{"compound": "fluorinated bixbyite In2O3(111), with 10.1 F per nm²", "system": "recoil ejection of F from the surface, single trajectory, topmost F bonded to 1 surface In atom and given 4.362 eV of kinetic energy along the outward normal, 1.78 nm² supercell, T = 0 K", "method": "r²SCAN molecular dynamics", "normal kinetic energy of the F atom at 8.41 fs [eV]": 3.29, "normal kinetic energy of the F atom at 18.72 fs [eV]": 1.99, "normal kinetic energy of the F atom at 31.9 fs [eV]": 1.23, "normal kinetic energy of the F atom at 45.11 fs [eV]": 0.93, "normal kinetic energy of the F atom at 62.72 fs [eV]": 0.77}